Computed values

hexagonal InGaTe$_2$ [P-6m2, no. 187] | HSE06 | computed least direct gap: 0.92 eV | computed band gap with spin-orbit coupling: 0.81 eV
tetragonal NaLiGd$_2$Mg$_2$Si$_2$O$_8$F$_4$ [I4$_1$/acd, no. 142] | r²SCAN (remark: the magnetic order is undecided) | magnetic moment: 0.00 μB per atom
monoclinic Y$_6$Ir$_2$O [P2$_1$/c, no. 14] | r²SCAN (remark: the magnetic order is undecided) | magnetic moment: 0.04 μB per atom
tetragonal SrTh$_{13}$RuS$_{13}$ [P4/mmm, no. 123] | r²SCAN+rVV10 | computed band gap: 0.00 eV
HfTiFe2 [Fm-3m] | r²SCAN | magnetic moment: 0.00 μB per atom
hexagonal Ti$_3$W$_2$C$_4$N(10-10) surface [P6$_3$mc, no. 186] | RPBE (remark: on (10−10), next to W) | barrier to splitting adsorbed N2 in RPBE: 0.62 eV | transition-state energy for splitting N2 in RPBE: -0.27 eV | energy of N2's fragments side by side in RPBE: -1.35 eV
IrSi [P21/c] | HSE06 | computed band gap: 0.00 eV
Si9N11 [P6/m] | r²SCAN | bulk modulus: 189 GPa
tetragonal Zn$_2$AsI [I-42d, no. 122] | r²SCAN+rVV10 | magnetic moment: 0.00 μB per atom
B20 RuGe [P213] | r²SCAN | magnetic moment: 0.00 μB per atom
Ce2Mo3O12 [P-421m] | r²SCAN (remark: the magnetic order is undecided) | largest atomic moment: 0.92 μB | magnetisation: 0.07 T | lead of parallel spins over the best other order: 0.0 meV per magnetic atom
tetragonal Ni$_{23}$OsSi$_8$ [P4/mmm, no. 123] | r²SCAN | shear modulus: 119 GPa | Young's modulus: 306 GPa
rhombohedral NaTi$_5$O$_4$ [R3m, no. 160] | r²SCAN+rVV10 | largest atomic moment: 0.33 μB | magnetisation: 0.04 T | size of the spin polarisation at Fermi level: 38 % | lead of parallel spins over the best other order: 19 meV per magnetic atom
YScGa [I4/mmm] | r²SCAN | bulk modulus: 67 GPa
orthorhombic Rb$_2$Cu$_2$ZnSeS$_2$ [Pnma, no. 62] | r²SCAN+rVV10 | magnetic moment: 0.00 μB per atom
W4C3O2 [R-3m], (01-15) surface | r²SCAN | work function: 5.37 eV